DFT results

According to r²SCAN, hexagonal triberyllium dinitride ((0001) in-plane biaxial strain of +3%) has an average electron effective mass of 0.35 mₑ.
According to PBEsol+D3(BJ), ordered K<sub>0.5</sub>Na<sub>0.5</sub>SrCl<sub>3</sub> in R3 ([11-20] axis strained uniaxially by +2.25%) has an average electron effective mass of 0.43 mₑ.
At the r²SCAN+D3(BJ) level, C<sub>2</sub>N<sub>2</sub>S in Pbca ((100) in-plane biaxial strain of +2%) shows an average electron effective mass of 1.68 mₑ.
According to SCAN+rVV10, C2N4O4S3 in C2/c (at 3 GPa) has an average electron effective mass of 2.66 mₑ.
According to GGA-PBEsol, Rh<sub>2</sub>ScLaTe<sub>2</sub> in P-4m2 has an average electron effective mass of 0.44 mₑ.
At the r²SCAN level, ordered Zn<sub>0.6</sub>Hg<sub>0.4</sub>S<sub>0.8</sub>Se<sub>0.2</sub> in I-4m2 shows an average electron effective mass of 0.11 mₑ.
According to MGGAC, Ba3SrNb2O9 in P-3m1 (remark: doubtful) has an average electron effective mass of 0.96 mₑ.
At the SCAN level, silver hexachlororhenate(IV) (Ag<sub>2</sub>ReCl<sub>6</sub>) in Fm-3m shows an average electron effective mass of 0.38 mₑ.
At the rev-vdW-DF2 level, C<sub>4</sub>H<sub>3</sub>OsO<sub>4</sub>P in Cc (constrained to the C<sub>4</sub>H<sub>3</sub>FeO<sub>4</sub>P lattice) shows an average electron effective mass of 3.15 mₑ.
According to GGA-PBEsol, ordered Hf<sub>0.25</sub>Zr<sub>0.75</sub>O<sub>2</sub> in P1 ((001) in-plane biaxial strain of +1.5%) (remark: doubtful) has an average electron effective mass of 1.70 mₑ.
At the GGA-PBEsol level, MgSr<sub>2</sub>SO<sub>6</sub> in Fm-3m shows an average electron effective mass of 0.42 mₑ.
At the HSE06+D3(BJ) level, C3I6 in P-1 shows an average electron effective mass of 0.94 mₑ.
According to GGA-PBEsol, ordered Hg<sub>0.25</sub>Cd<sub>0.75</sub>S in R3m has an average electron effective mass of 0.06 mₑ.
At the rVV10 level, C<sub>6</sub>F<sub>4</sub>Br<sub>2</sub> in P2<sub>1</sub>/c (constrained to the C<sub>6</sub>F<sub>4</sub>I<sub>2</sub> lattice) shows an average electron effective mass of 0.64 mₑ.
At the DFT-LDA level, Bi<sub>2</sub>SrO<sub>4</sub> in C2/m shows an average electron effective mass of 0.44 mₑ.
According to SOGGA11, Rb<sub>4</sub>F<sub>3</sub>Br in Pmmm has an average electron effective mass of 0.57 mₑ.
According to OFR2, Pt<sub>2</sub>SnSe<sub>6</sub> in C2/m has an average electron effective mass of 0.42 mₑ.
According to vdW-DF3-opt1, C<sub>8</sub>H<sub>9</sub>NTe in P-1 has an average electron effective mass of 1.15 mₑ.
According to DFT-LDA, ZrAu<sub>3</sub>NaTe<sub>4</sub> in P-42m ((100) in-plane biaxial strain of -1.2%) has an average electron effective mass of 0.27 mₑ.
According to HSE06+D3, C<sub>2</sub>H<sub>4</sub>O<sub>2</sub>SSe in Pc has an average electron effective mass of 1.08 mₑ.
At the GGA-PBEsol level, ordered Ga<sub>0.4</sub>Al<sub>0.6</sub>As<sub>0.2</sub>Sb<sub>0.8</sub> in Cm ([010] axis strained uniaxially by -1%) shows an average electron effective mass of 0.05 mₑ.
According to LAK, VTaO<sub>5</sub> in Pmc2<sub>1</sub> ((001) in-plane biaxial strain of +4.5%) has an average electron effective mass of 1.61 mₑ.
According to GGA-PBEsol, Cs<sub>2</sub>H<sub>2</sub>SSe in P-1 (at p = 1.5 GPa) has an average electron effective mass of 0.43 mₑ.
According to MS2, BiCaSe<sub>2</sub>F in P4/nmm has an average electron effective mass of 0.14 mₑ.